{"formula": "Ru2CuAl3", "case": "(010)-cut slab, ≈12-Å-thick layer, film plane {110} in the underlying cubic frame, outermost Ru exchanged for Ir", "xc": "GGA-PBEsol", "calculated band gap E_g [eV]": 0.0}
{"formula": "IrBiS", "sg": "Pca2_1, #29", "case": "(100) surface plane, 12.3 Å thin film", "xc": "HSE", "calculated band gap E_g [eV]": 0.6}
{"formula": "Ag2CdGeSe2Te2", "sg": "Fmm2, #42", "case": "(110) surface plane, 9.2 Å thin film", "xc": "HSE", "calculated band gap E_g [eV]": 1.4}
{"formula": "TeSe", "sg": "P2_12_12_1, #19", "case": "(010) surface plane, 6.6 Å thin film", "xc": "HSE", "calculated band gap E_g [eV]": 1.0, "observed": "bulk Se0.5Te0.5 (alloy, P3121): optical gap 0.75 eV (approximate, nominal composition, optical absorption)"}
{"formula": "SnGeSeTe", "sg": "R3m", "case": "(11-20) surface, 4.2 Å film", "xc": "r²SCAN", "calculated band gap E_g [eV]": 1.1}
{"formula": "TaNb7Ru", "sg": "Imm2, #44", "xc": "BEEF-vdW", "calculated band gap E_g [eV]": 0.0}
{"formula": "Zr4S5SeTe2", "sg": "Pm, #6", "xc": "r2SCAN+D3(BJ)", "remark": "doubtful: the gap is so narrow that the bands may be crossed or inverted", "calculated band gap E_g [eV]": 0.1}
{"formula": "Y2SbTe", "sg": "R-3m", "case": "(11-20) surface, 8.6 Å film", "xc": "HSE", "calculated band gap E_g [eV]": 0.0}
{"formula": "RhAsP", "sg": "P2_1/c, #14", "xc": "GGA-PBEsol", "calculated band gap E_g [eV]": 0.5}
{"formula": "Ag3O", "sg": "P-31m, #162", "xc": "HSEsol", "calculated band gap E_g [eV]": 0.0}
{"formula": "CuTeSe", "sg": "P2_13, #198", "case": "(001) surface plane, 12.6 Å thin film", "xc": "BLYP", "calculated band gap E_g [eV]": 0.0, "observed": "bulk CuTeSe (phase not stated): band gap 0 eV (a metal, no gap)"}
{"formula": "RuCo2Ni3Al6", "sg": "P2/m, #10", "xc": "HSE", "calculated band gap E_g [eV]": 0.0}
{"formula": "Ti2TaNb8", "sg": "C2/m", "xc": "HSE", "calculated band gap E_g [eV]": 0.0}
{"formula": "BaRuIrAs2", "sg": "I-4m2, #119", "case": "(100) surface plane, 4.1 Å thin film", "xc": "r2SCAN+SOC", "calculated band gap E_g [eV]": 0.0}
{"formula": "MgCuP", "sg": "P6_3mc, #186", "case": "(11-20) surface plane, 5.9 Å thin film", "xc": "HSE12s", "remark": "doubtful: the cells may differ in a second way, such as a distortion that only some of them made, so their differences needn't come from the stated change", "calculated band gap E_g [eV]": 2.0}
{"formula": "BaSr2Cu", "sg": "R-3m, #166", "xc": "HSE", "calculated band gap E_g [eV]": 0.0}
{"formula": "HfZrSn", "sg": "Pnma", "xc": "HISS+SOC", "calculated band gap E_g [eV]": 0.0}
{"formula": "MoInO4", "sg": "P21/c", "case": "(001) surface, 3.6 Å film", "xc": "HSEsol", "calculated band gap E_g [eV]": 2.2}
{"formula": "Ba2LaAu", "sg": "P4mm, #99", "case": "(110) surface plane, 11.1 Å thin film", "xc": "HSE", "calculated band gap E_g [eV]": 0.0}
{"formula": "ScIn4N5", "sg": "Cm", "xc": "HSE", "calculated band gap E_g [eV]": 1.4}
{"formula": "BaPt2GeBi", "sg": "P2_1/m, #11", "case": "(010) surface plane, 7.0 Å thin film", "xc": "HISS+SOC", "calculated band gap E_g [eV]": 0.0}
{"formula": "YZrN2", "sg": "P4/mmm", "case": "(110) surface, 7.0 Å film", "xc": "HSE", "calculated band gap E_g [eV]": 0.0}
{"formula": "TaNbZn2", "sg": "P4mm, #99", "xc": "HSE03", "calculated band gap E_g [eV]": 0.0}
{"formula": "Fr2Na3I5", "sg": "C2/m, #12", "case": "(010) surface plane, 4.9 Å thin film", "xc": "GGA-PBEsol", "calculated band gap E_g [eV]": 3.6}